DFT results

Tricarbonyl(trimethylenemethane)ruthenium adsorbed on SiOCH, modeled as methylated amorphous SiO2 with 2.8 Si-CH3 and 1.4 OH per nm² (1.45 nm² periodic slab model) was studied in r2SCAN+rVV10 (remark: one patch of a glass that a learned potential made; the slab may have a lower form), where its change in the cell's dipole moment on adsorption (positive if its positive end points outward) equals -0.12 e Å, its zero-point correction to the adsorption energy equals 0.03 eV and its harmonic entropy of adsorption (250 °C, 1 bar) equals -182 J/(mol K). AlCl3 adsorbed on amorphous Si3N4 film surface with NH2 and NH site densities of 4.3 and 4.3 nm⁻², respectively (1.16 nm² periodic slab model) was studied in r2SCAN+rVV10 (remark: one patch of a glass that a learned potential made; the slab has a lower form), where its change in the cell's dipole moment on adsorption (positive if its positive end points outward) equals -1.02 e Å, its zero-point correction to the adsorption energy equals 0.05 eV and its harmonic entropy of adsorption (250 °C, 1 bar) equals -171 J/(mol K).